Calculated properties

According to PET-MAD (a learned potential), the oxygen adlayer formed by exposing Zr(0001) to 1 langmuirs of O2 at 300 K has a ΔE_ads for the last O atoms to adsorb of -6.76 eV and an E_ads,avg(O) of -7.02 eV.
At the PET-MAD (a learned potential) level, a Σ11(332) Mo grain boundary with O segregated to interstitial site 1 shows a mean segregation energy ΔE_seg per point defect of -2.43 eV and a GB expansion e_GB of 0.384 Å.
According to PET-MAD (a learned potential), a Mo Σ3(112) grain boundary with a vacancy at the loose site (2-fold supercell) has a mean segregation energy ΔE_seg per point defect of -0.187 eV, a grain boundary energy per unit area of 2.20 J m⁻² and a GB expansion e_GB of 0.447 Å.
According to HSE06 (unrelaxed), substitutional Se on Si site 2 (4 Ti and 3 Si neighbors) in layer 1 of the a-Ti0.50Si0.50/Si interface (sample 14) has a ΔE_seg (bulk reference) of -1.74 eV and an electron SBH shift of 0.00843 eV.